DFT results

According to PBEsol, LaCsSSe in R3m, #160 has an E_form of -1.85 eV atom⁻¹. At the TPSS level, ordered Ga0.625Al0.375As in Amm2, #38 (remark: doubtful: it includes the strain energy of another functional's geometry) shows an E_form of -0.39 eV atom⁻¹. At the PBEsol level, InCd2PN4 in Pmn2_1, #31 shows an E_form of -0.15 eV atom⁻¹. According to PET-OMAD-S (machine-learned potential), KNa2Au3As2 in R-3m has an E_form of -0.40 eV atom⁻¹. At the r2SCAN level, BaGaN in P4/nmm shows an E_form of -0.59 eV atom⁻¹. According to PET-MAD-S 1.6 (machine-learned potential), Sn4PbSe5 in C2/m, #12 has an E_form of -0.47 eV atom⁻¹. At the rev-vdW-DF2 level, Al3PdCa2 in R-3m, #166 shows an E_form of -0.56 eV atom⁻¹. According to PBEsol, ordered Rb0.5K0.5CaAs in P4mm, #99 has an E_form of -0.85 eV atom⁻¹. At the r2SCAN level, CdHgZnS3 in Imm2 shows an E_form of -0.67 eV atom⁻¹. According to r2SCAN, ordered Cs0.2K0.6Rb0.2F in Cm, #8 has an E_form of -2.89 eV atom⁻¹. At the LDA level, Ga3ZnBa in I-4m2, #119 shows an E_form of -0.46 eV atom⁻¹. According to AM05, MgIrNi2C in P4/mmm has an E_form of -0.14 eV atom⁻¹. According to optB86b-vdW, LaIn2HgSi in I4mm (remark: doubtful: it includes the strain energy of another functional's geometry) has an E_form of -0.26 eV atom⁻¹. According to PET-OMat-S (machine-learned potential), PbIn5Fe6 in Immm, #71 has an E_form of 0.14 eV atom⁻¹. At the r2SCAN+D3(BJ) level, PtV2S4Se2 in P3m1, #156 shows an E_form of -0.80 eV atom⁻¹. According to r2SCAN, SnLa2SrO6 in R3, #146 has an E_form of -3.01 eV atom⁻¹. At the r2SCAN level, RbH2SI in Pmma, #51 shows an E_form of -0.83 eV atom⁻¹. According to PET-OMat-S+D3(BJ) (machine-learned potential), PbGe2Si3N8 in R-3m, #166 has an E_form of -0.33 eV atom⁻¹. At the LDA level, V2TaC in Cmcm, #63 (remark: doubtful: it includes the strain energy of another functional's geometry) shows an E_form of -0.43 eV atom⁻¹. At the AM05 level, ordered Ba0.5Ca0.5ZnGe in P-3m1, #164 shows an E_form of -0.51 eV atom⁻¹. At the rev-vdW-DF2 level, SnIn2MgS4 in I-42m, #121 shows an E_form of -0.69 eV atom⁻¹. According to PBEsol, InLiNa2Br2Cl4 in P1, #1 has an E_form of -1.53 eV atom⁻¹. At the PET-OMAD-S (machine-learned potential) level, ZrYB4 in P6/mmm, #191 shows an E_form of -0.88 eV atom⁻¹. According to PET-OMAD-S (machine-learned potential), Al3P2As in Imm2, #44 has an E_form of -0.52 eV atom⁻¹. According to optB88-vdW, Ag8TiSc in P4/m, #83 has an E_form of -0.10 eV atom⁻¹. According to LDA, TaWRu4Pt2 in C2/m has an E_form of -0.29 eV atom⁻¹. At the PBEsol level, Pt3Mo in Pmmn, #59 shows an E_form of -0.31 eV atom⁻¹. According to HSE06+D3(BJ), CN2OS2 in P2_12_12_1, #19 has an E_form of 0.19 eV atom⁻¹. According to PET-MAD-S 1.6+D3(BJ) (machine-learned potential), ordered Cs0.5K0.5Li2As0.5P0.5 in Pmm2, #25 has an E_form of -0.70 eV atom⁻¹. According to HSE06, CsRbK2ZnAs2 in R3m has an E_form of -0.50 eV atom⁻¹. At the PET-MAD-S 1.6 (machine-learned potential) level, BeCsP in P-6m2, #187 shows an E_form of -0.47 eV atom⁻¹. According to PBEsol, Zn3BeS4 in P-43m, #215 has an E_form of -0.87 eV atom⁻¹.